## EuGdH4 [P4/mmm]
r2SCAN meta-GGA results
magnitude of e²qQ/h at the Gd site: 80.9 MHz
highest-frequency Gd NQR line: 40.4 MHz
Vzz at the H nucleus: 0.10 ×10²¹ V/m²
hydrogen electric field gradient (EFG) asymmetry parameter: 0.99
magnitude of e²qQ/h at the H site: 0.0070 MHz
highest-frequency H NQR line: 0.007 MHz

## HfTiCSe [P6₃mc]
r2SCAN meta-GGA results
magnitude of e²qQ/h at the Ti site: 5.15 MHz
highest-frequency Ti NQR line: 1.10 MHz
Vzz at the C nucleus: 0.29 ×10²¹ V/m²
carbon electric field gradient (EFG) asymmetry parameter: 0.00
Vzz at the Se nucleus: 7.57 ×10²¹ V/m²
selenium electric field gradient (EFG) asymmetry parameter: 0.00

## double perovskite Ba₂CoWO₆
r²SCAN+U results
magnitude of e²qQ/h at the O site: 1.95 MHz
highest-frequency O NQR line: 0.584 MHz

## BaSrRh2Si2 [P4mm]
r²SCAN+rVV10 results
magnitude of e²qQ/h at the Sr site: 31.2 MHz
highest-frequency Sr NQR line: 5.20 MHz
Vzz at the Rh nucleus: 1.55 ×10²¹ V/m²
rhodium electric field gradient (EFG) asymmetry parameter: 0.00